Simulation summary

formula, space group, method, result
Y3InRh4O12, Pmc21, r²SCAN, net moment 0.0 μB per atom
monoclinic Cu2MgIn2S5, Cm, r²SCAN, lattice thermal conductivity along a at 300 K by the Boltzmann equation in r2SCAN 5.11 W/(m K); lattice thermal conductivity along b at 300 K by the Boltzmann equation in r2SCAN 6.24 W/(m K); lattice thermal conductivity along c at 300 K by the Boltzmann equation in r2SCAN 5.23 W/(m K); free path beyond which half of the heat is carried at 300 K by the Boltzmann equation in r2SCAN 145.7 nm; mean lattice thermal conductivity with one isotope of each element at 300 K by the Boltzmann equation in r2SCAN 5.55 W/(m K); share of the heat-carrying phonons' scattering that is by four-phonon collisions at 300 K by the Boltzmann equation in r2SCAN 17.4 %